First-principles data

Calculations on tetragonal Zr$_{2}$NbAu (No. 123) with DFT-PBEsol yield a bulk modulus of 140 GPa.

With MACE-MPA-0 (machine-learned potential), we obtain for tetragonal La$_{2}$Pd$_{2}$Ge (No. 127) a bulk modulus of 70 GPa.

With SevenNet-0 (machine-learned potential), we obtain for orthorhombic VFe$_{3}$Mn$_{2}$Ge$_{2}$N$_{2}$ (No. 42) a bulk modulus of 142 GPa.

Calculations on orthorhombic Li$_{2}$PbS$_{2}$Se (No. 36) with PET-OMAD-S (machine-learned potential) yield a bulk modulus of 29 GPa.

Calculations on rhombohedral TaNb$_{2}$Ag$_{6}$ (No. 166) with DFT-PBEsol yield a bulk modulus of 164 GPa.

With DFT-PBEsol, we obtain for orthorhombic FrNaLiP (No. 31) a bulk modulus of 18 GPa.

With DFT-r2SCAN, we obtain for tetragonal Ba$_{2}$AgSbO$_{6}$ (No. 87) a bulk modulus of 113 GPa.

Calculations on orthorhombic Sc$_{2}$Pt$_{4}$AlSi (No. 38) with PET-OMat-S (machine-learned potential) yield a bulk modulus of 158 GPa.

Calculations on monoclinic Ba$_{3}$SrCu$_{2}$O$_{6}$ (No. 5) with MACE-MPA-0 (machine-learned potential) yield a bulk modulus of 86 GPa.

Calculations on tetragonal Sn$_{2}$Si$_{3}$C$_{2}$Ge$_{3}$ (No. 119) with DFT-PBEsol yield a bulk modulus of 96 GPa.

Calculations on monoclinic Cd$_{4}$Zn$_{2}$S$_{3}$Te$_{3}$ (No. 8) with PET-OMAD-S (machine-learned potential) yield a bulk modulus of 49 GPa.

Calculations on orthorhombic Ca$_{6}$Pt$_{5}$Au (No. 71) with DFT-PBEsol yield a bulk modulus of 77 GPa.

Calculations on monoclinic FeCoPt$_{5}$Ni$_{3}$ (No. 8) with EAM (force field) yield a bulk modulus of 217 GPa.

Calculations on orthorhombic Ba$_{4}$SeTe$_{3}$ (No. 65) with DFT-PBEsol yield a bulk modulus of 34 GPa.

With MACE-MPA-0 (machine-learned potential), we obtain for PtPdNi2Si3Ge (Pm) a bulk modulus of 157 GPa.

With DFT-PBEsol, we obtain for tetragonal SrCa$_{2}$LaIr (No. 123) a bulk modulus of 37 GPa.

Calculations on Ir4YBiO12 (C2/m) with DFT-PBEsol (remark: doubtful) yield a bulk modulus of 145 GPa.

Calculations on rhombohedral Au$_{2}$SbTe (No. 166) with DFT-PBEsol yield a bulk modulus of 97 GPa.

Calculations on SrIrCuZn (R3m) with DFT-PBEsol yield a bulk modulus of 72 GPa.

With DFT-PBEsol, we obtain for Sc2Fe4SiGeC2 (Amm2) a bulk modulus of 196 GPa.

With MACE-MPA-0 (machine-learned potential), we obtain for triclinic Hf$_{2}$Zr$_{2}$SO$_{5}$ (No. 1) a bulk modulus of 123 GPa.

With MACE-MPA-0 (machine-learned potential), we obtain for tetragonal Ca$_{2}$Pb$_{2}$TeS$_{3}$ (No. 139) a bulk modulus of 50 GPa.

With DFT-PBEsol, we obtain for orthorhombic Ti$_{5}$C$_{2}$N$_{3}$ (No. 71) a bulk modulus of 288 GPa.

With PET-OMAD-S (machine-learned potential), we obtain for monoclinic GaScAlN$_{2}$P (No. 8) a bulk modulus of 120 GPa.